DFT results

At the r2SCAN+rVV10 with HSE06 band edges level, the I4/mmm Pt2Si(101)/F-43m ZnS(110) interface (remark: this method failed a lab check: a barrier's change between two metals on one substrate) shows an electron Schottky barrier of 1.80 eV and a hole Schottky barrier of 1.60 eV.
At the r2SCAN+rVV10 with HSE06 band edges level, the C2/m CuAl(11-2)/R-3m RbYS2(10-14) interface (remark: this method failed a lab check: a barrier's change between two metals on one substrate) shows an electron Schottky barrier of 0.771 eV and a hole Schottky barrier of 2.45 eV.
According to r2SCAN+rVV10 with HSE06 band edges, Fm-3m Ag(110) on P21 Te2O5(001), fit 3 (remark: this method failed a lab check: a barrier's change between two metals on one substrate) has an electron Schottky barrier of 0.265 eV and a hole Schottky barrier of 3.07 eV.
At the r2SCAN+rVV10 with HSE06 band edges level, Fm-3m Ag(100) on R-3m NaHoS2(10-14) (remark: this method failed a lab check: a barrier's change between two metals on one substrate; 4f levels left out) shows an electron Schottky barrier of 0.743 eV and a hole Schottky barrier of 2.37 eV.
At the r2SCAN with HSE06 band edges level, a TaN contact to CdTe(001) (remark: this method failed a lab check: a barrier's change between two contacts on one III–V crystal; this method failed a lab check: a barrier's change between two nitrides or other such compounds on Si or Ge) shows an electron Schottky barrier of 0.413 eV and a hole Schottky barrier of 0.830 eV.
At the r2SCAN+rVV10 with HSE06 band edges level, I4/mmm ZrAl3(101) on P-1 Mg2V2O7(001) (remark: this method failed a lab check: a barrier's change between two metals on one substrate) shows an electron Schottky barrier of 0.342 eV and a hole Schottky barrier of 3.88 eV.
In the lab, Pd on ZnSe shows a Schottky barrier for electrons of 1.3 eV (film, MBE layer, MSM photodetector contact). According to r2SCAN with HSE06 band edges, Pd on ZnSe(110) (remark: this method failed a lab check: a barrier's change between two contacts on one III–V crystal; this method failed a lab check: a barrier's change between two nitrides or other such compounds on Si or Ge) has an electron Schottky barrier of 1.07 eV and a hole Schottky barrier of 1.22 eV.
At the r2SCAN+rVV10 with HSE06 band edges level, the Cmcm HfGe2(010)/Fm-3m CdO(100) interface (remark: this method failed a lab check: a barrier's change between two metals on one substrate) shows an electron Schottky barrier of -1.06 eV and a hole Schottky barrier of 1.94 eV.
At the r2SCAN+rVV10 with HSE06 band edges level, the Pa-3 PdAs2(100)/P4/nmm LaOF(100) interface (remark: this method failed a lab check: a barrier's change between two metals on one substrate) shows an electron Schottky barrier of 3.62 eV and a hole Schottky barrier of 2.77 eV.
At the r2SCAN+rVV10 with HSE06 band edges level, the Fd-3m LaMg2(110)/R-3m RbTbS2(10-14) interface (remark: this method failed a lab check: a barrier's change between two metals on one substrate; 4f levels left out) shows an electron Schottky barrier of 0.380 eV and a hole Schottky barrier of 2.75 eV.
According to r2SCAN with HSE06 band edges, an Y5Si3 contact to Si(111) has an electron Schottky barrier of 0.328 eV and a hole Schottky barrier of 0.791 eV.
At the r2SCAN+rVV10 with HSE06 band edges level, Fm-3m Au(110) on Pm-3m TlBr(110) (remark: this method failed a lab check: a barrier's change between two metals on one substrate) shows an electron Schottky barrier of 0.626 eV and a hole Schottky barrier of 1.22 eV.
According to r2SCAN+rVV10 with HSE06 band edges, the Pm-3n Mo3Ga(100)/Cmc21 Rb2S3(010) interface (remark: this method failed a lab check: a barrier's change between two metals on one substrate) has an electron Schottky barrier of 0.477 eV and a hole Schottky barrier of 1.92 eV.
At the r2SCAN+rVV10 with HSE06 band edges level, I4/mmm TiAl3(001) on Cmcm Gd3NbO7(010) (remark: this method failed a lab check: a barrier's change between two metals on one substrate; 4f levels left out) shows an electron Schottky barrier of 1.33 eV and a hole Schottky barrier of 2.93 eV.
At the r2SCAN+rVV10 with HSE06 band edges level, P63/mmc TaS2(0001) on Fd-3m ZnGa2O4(111) (remark: this method failed a lab check: a barrier's change between two metals on one substrate) shows an electron Schottky barrier of 3.45 eV and a hole Schottky barrier of 0.972 eV.
Experiment gives Sn on GaAs a Schottky barrier for electrons of 0.82 eV (300 K, n-type; average where reported values spread). According to r2SCAN with HSE06 band edges, Sn on GaAs(001) (remark: this method failed a lab check: a barrier's change between two contacts on one III–V crystal; this method failed a lab check: a barrier's change between two nitrides or other such compounds on Si or Ge) has an electron Schottky barrier of 0.543 eV and a hole Schottky barrier of 0.682 eV.
At the r2SCAN+rVV10 with HSE06 band edges level, Pm-3m NiAl(111) on R-3c Al2O3(0001) (remark: this method failed a lab check: a barrier's change between two metals on one substrate) shows an electron Schottky barrier of 3.46 eV and a hole Schottky barrier of 4.74 eV.
At the r2SCAN+rVV10 with HSE06 band edges level, the Al(110)–1L PdSe2 interface (remark: the sheet didn't stay whole; this method failed a lab check: a barrier's change between two contacts, against spectra) shows an electron Schottky barrier of 0.799 eV and a hole Schottky barrier of 1.45 eV.
At the r2SCAN+rVV10 with HSE06 band edges level, the P63/mmc Re(0001)/Pnma Sr3SiO(100) interface (remark: this method failed a lab check: a barrier's change between two metals on one substrate) shows an electron Schottky barrier of 0.643 eV and a hole Schottky barrier of 0.0402 eV.
At the r2SCAN+rVV10 with HSE06 band edges level, the P63/mmc Ru(10-10)/Pc Ag2ZnSiS4(010) interface (remark: this method failed a lab check: a barrier's change between two metals on one substrate) shows an electron Schottky barrier of 1.54 eV and a hole Schottky barrier of 1.44 eV.
At the r2SCAN+rVV10 with HSE06 band edges level, the Pm-3m LaMg(111)/Cmce KO(111) interface (remark: this method failed a lab check: a barrier's change between two metals on one substrate) shows an electron Schottky barrier of 1.15 eV and a hole Schottky barrier of 3.09 eV.
At the r2SCAN+rVV10 with HSE06 band edges level, the I4/mmm In(101)/R-3m RbYS2(10-14) interface (remark: this method failed a lab check: a barrier's change between two metals on one substrate) shows an electron Schottky barrier of 0.837 eV and a hole Schottky barrier of 2.38 eV.
According to r2SCAN with HSE06 band edges, Tl on BAs(001) (remark: this method failed a lab check: a barrier's change between two contacts on one III–V crystal; this method failed a lab check: a barrier's change between two nitrides or other such compounds on Si or Ge) has an electron Schottky barrier of 1.59 eV and a hole Schottky barrier of 0.168 eV.
According to r2SCAN+rVV10 with HSE06 band edges, the P63/mmc Ti(0001)/Pnma BaSi2O5(100) interface (remark: this method failed a lab check: a barrier's change between two metals on one substrate) has an electron Schottky barrier of 0.977 eV and a hole Schottky barrier of 5.70 eV.
According to r2SCAN+rVV10 with HSE06 band edges, the Fm-3m LaBi(100)/I41/amd HfSiO4(110) interface (remark: this method failed a lab check: a barrier's change between two metals on one substrate) has an electron Schottky barrier of 1.64 eV and a hole Schottky barrier of 5.65 eV.
According to r2SCAN+rVV10 with HSE06 band edges, the Cu(111)–HfSiO4(100) (zircon structure) interface has an electron Schottky barrier of 2.69 eV.
At the r2SCAN+rVV10 with HSE06 band edges level, the P4/mmm TiAl(110)/Fm-3m RbCl(100) interface (remark: this method failed a lab check: a barrier's change between two metals on one substrate) shows an electron Schottky barrier of 1.37 eV and a hole Schottky barrier of 4.92 eV.
According to r2SCAN+rVV10 with HSE06 band edges, the Pnma NiGe(101)/F-43m CdSe(110) interface (remark: this method failed a lab check: a barrier's change between two metals on one substrate) has an electron Schottky barrier of 0.153 eV and a hole Schottky barrier of 1.24 eV.
According to r2SCAN+rVV10 with HSE06 band edges, the Im-3m Ta(110)/F-43m CuBr(110) interface (remark: this method failed a lab check: a barrier's change between two metals on one substrate) has an electron Schottky barrier of 1.18 eV and a hole Schottky barrier of 1.00 eV.
At the r2SCAN+rVV10 with HSE06 band edges level, the Fm-3m Al(111)/C2/m NiPS3(001) interface (remark: this method failed a lab check: a barrier's change between two metals on one substrate) shows an electron Schottky barrier of 0.967 eV and a hole Schottky barrier of 2.03 eV.
According to r2SCAN+rVV10 with HSE06 band edges, the Pnma Ni2Si(101)/I4/mmm Ba4As2O(110) interface (remark: this method failed a lab check: a barrier's change between two metals on one substrate) has an electron Schottky barrier of 0.674 eV and a hole Schottky barrier of 0.458 eV.
According to r2SCAN+rVV10 with HSE06 band edges, the Ta(110)–1L HfS2 interface (remark: the sheet didn't stay whole; this method failed a lab check: a barrier's change between two contacts, against spectra) has an electron Schottky barrier of 0.521 eV and a hole Schottky barrier of 1.53 eV.